DFT results

We ran r²SCAN+rVV10 on tin-doped ZrO2 in the polar Pca2_1 phase, Sn on 6.25% of cation sites (εxx = εyy = +2% referred to the polar phase's (111) plane, this phase's own lowest-energy orientation, one SQS realization, Zr30Sn2O64) and found that its average Bader charge per Sn atom is 2.58 e, its average Bader charge per Zr atom is 2.69 e and its average Bader charge per O atom is -1.34 e.